{"formula": "Mo2 N5 Ti1 Zr2", "sg": "R-3m", "xc": "MACE-MPA-0 (machine-learned potential)", "mean atomic volume [Å^3/atom]": 11.1}
{"formula": "As1 Ga2 N1", "sg": "P3m1", "xc": "DFT-PBE", "crystallographic density Dx [g/cm³]": 5.460, "average nearest-neighbor distance [Å]": 2.118, "lattice parameter a [Å]": 3.625, "cell parameter along the c axis [Å]": 6.102, "⟨d⟩ from the N site to its 4 NNs [Å]": 2.110}
{"formula": "ordered Ge0.75Si0.25O2", "sg": "P2", "case": "-0.75% biaxial strain parallel to (100)", "xc": "DFT-PBEsol", "strain energy Es [meV/atom]": 1.682, "direction-averaged in-plane stress σip (positive for tension) [GPa]": -3.718}
{"formula": "C3 Ge5", "sg": "Cm", "case": "+3% biaxial strain parallel to (001)", "xc": "DFT-PBEsol", "density of states within about 0.2 eV of the Fermi energy [states/eV per atom]": 0.114, "direction-averaged in-plane stress σip (positive for tension) [GPa]": 6.006}
{"formula": "Al1 As2 Ga2 P1", "sg": "I-4m2", "case": "biaxially strained by -3.6% in the (100) plane, cell otherwise fixed", "xc": "HSE06@PBE", "theoretical bandgap [eV]": 1.57}
{"formula": "Li1 Nb1 O3", "sg": "C2/m", "xc": "SevenNet-l3i5 (machine-learned potential)", "total-energy difference E − E_R-3c [meV/atom]": 10.10}
{"formula": "3R-CuRhO2", "case": "under uniaxial strain of -0.8% in the [1-100] direction", "xc": "GLLB-SC", "remark": "doubtful", "harmonic mean of the directional hole effective masses [mₑ]": 2.095}
{"formula": "Ag2 S1", "sg": "Cmcm", "case": "-1.2% biaxial strain parallel to (100)", "xc": "DFT-PBEsol", "lowest zone-center optical phonon frequency (negative if imaginary) [1/cm]": 37.41}
{"formula": "Cu1 H2 In1 O2", "sg": "P-4m2", "case": "2 GPa", "xc": "PBE+D3(BJ)", "mean atomic volume [Å^3/atom]": 10.6}
{"formula": "C1 Hf4 N3", "sg": "I4/mmm", "case": "16 GPa", "xc": "BLYP", "density of states within about 0.2 eV of the Fermi energy [states/eV per atom]": 0.245}
{"formula": "W2GeSi3", "sg": "Amm2", "case": "+1.5% biaxial strain in the (100) plane", "xc": "PBE+SOC", "density of states within about 0.2 eV of the Fermi energy [states/eV per atom]": 0.135}
{"formula": "orthorhombic YBa2Cu3O7", "case": "-0.5% biaxial strain parallel to (001)", "xc": "DFT-r2SCAN", "density of states within about 0.4 eV of the Fermi energy [states/eV per atom]": 0.238, "strain energy Es [meV/atom]": 0.663, "direction-averaged in-plane stress σip (positive for tension) [GPa]": -1.643}
{"formula": "TiSi2GeO8", "sg": "P-1", "xc": "DFT-r2SCAN", "maximum distance from Si to its first-shell neighbors [Å]": 1.846}
{"formula": "Fe1 Na1 O2", "sg": "R-3m", "case": "nonmagnetic calculation", "xc": "rSCAN", "remark": "doubtful", "density of states within about 0.4 eV of the Fermi energy [states/eV per atom]": 0.919}
{"formula": "CdZnSe2", "sg": "R-3m", "xc": "vdW-DF-C09", "average band velocity magnitude at EF [10⁵ m/s]": 4.002}
{"formula": "Ta4C3", "sg": "R3m", "xc": "PET-OMAD-S (machine-learned potential)", "mean atomic volume [Å^3/atom]": 12.1}
{"formula": "Ge1 Hf1 O4", "sg": "P-4m2", "case": "4 GPa", "xc": "DFT-r2SCAN", "remark": "doubtful", "harmonic mean of the directional hole effective masses [mₑ]": 1.615}
{"formula": "Mg5 Se6 Zn1", "sg": "R3", "xc": "SevenNet-l3i5 (machine-learned potential)", "remark": "without LO-TO splitting", "highest Γ-point phonon frequency [1/cm]": 290}
{"formula": "sillimanite (Al2SiO5)", "case": "biaxially strained by +3% in the (100) plane, cell otherwise fixed", "xc": "DFT-PBEsol", "average nearest-neighbor distance [Å]": 1.706, "distance from oxygen to the closest atom in its first coordination shell [Å]": 1.598, "maximum distance from O to its first-shell neighbors [Å]": 1.997}
{"formula": "zinc-blende CdSe", "xc": "revPBE+D3(BJ)", "remark": "without LO-TO splitting", "highest Γ-point phonon frequency [1/cm]": 170, "experiment": "zone-centre TO phonon = 169 cm⁻¹ (zincblende, 300 K)"}
{"formula": "MgCdSSe", "sg": "P3m1", "case": "+2.4% uniaxial strain along [11-20]", "xc": "PET-OMAD-S (machine-learned potential)", "strain energy Es [meV/atom]": 1.854, "uniaxial stress σ (positive in tension) [GPa]": 0.984}
{"formula": "Ge9 Pb1", "sg": "Imm2", "xc": "GFN1-xTB (tight binding)", "B0 [GPa]": 65}
{"formula": "MgZn4O5", "sg": "I-4m2", "xc": "WC", "remark": "doubtful: it includes the strain energy of another functional's geometry", "formation energy [eV atom⁻¹]": -1.88}
{"formula": "C15 ZrV2", "case": "+1.2% biaxial strain parallel to (001)", "xc": "AM05", "density of states within about 0.2 eV of the Fermi energy [states/eV per atom]": 1.982, "strain energy Es [meV/atom]": 1.591, "direction-averaged in-plane stress σip (positive for tension) [GPa]": 1.110}
{"formula": "S2 Se4 Sn2 Ti1", "sg": "P3m1", "case": "under uniaxial strain of -2% in the [11-20] direction", "xc": "DFT (LDA)", "mean atomic volume [Å^3/atom]": 22.0}
{"formula": "Mo1 S3 Se1 W1", "sg": "P3m1", "case": "-3% biaxial strain parallel to (0001)", "xc": "GFN1-xTB (tight binding)", "mean atomic volume [Å^3/atom]": 16.8}
{"formula": "Ni1 Pt2 Si4 Ti1", "sg": "Pm", "xc": "PET-OMat-S (machine-learned potential)", "lowest zone-center optical phonon frequency (negative if imaginary) [1/cm]": 74.49}
{"formula": "Nb2W5", "sg": "C2/m", "case": "-1.5% biaxial strain in the (010) plane", "xc": "DFT-PBEsol", "density of states within about 0.2 eV of the Fermi energy [states/eV per atom]": 0.426, "strain energy Es [meV/atom]": 11.49, "direction-averaged in-plane stress σip (positive for tension) [GPa]": -7.541}
{"formula": "ordered Hf0.5Zr0.5O2", "sg": "P21/m", "case": "-1.5% biaxial strain parallel to (010)", "xc": "PET-MAD-S 1.6 (machine-learned potential)", "mean atomic volume [Å^3/atom]": 11.0}
{"formula": "B2 CoAl", "case": "5 GPa", "xc": "DFT-r2SCAN", "density of states within about 0.2 eV of the Fermi energy [states/eV per atom]": 0.329, "m.p. [K]": 2600, "experiment": "CoAl (Pm-3m) at ambient pressure: melting point = 1628 °C (congruent)"}
{"formula": "L10 PdZn", "sg": "P4/mmm", "xc": "PW91", "theoretical bandgap [eV]": 0.00}
{"formula": "N2 Sc1 Ti1", "sg": "Pmmn", "case": "uniaxial ε_[010] = +2%, ε⊥ = 0", "xc": "PET-MAD-S 1.6 (machine-learned potential)", "strain energy Es [meV/atom]": 5.828, "uniaxial stress σ (positive in tension) [GPa]": 8.827}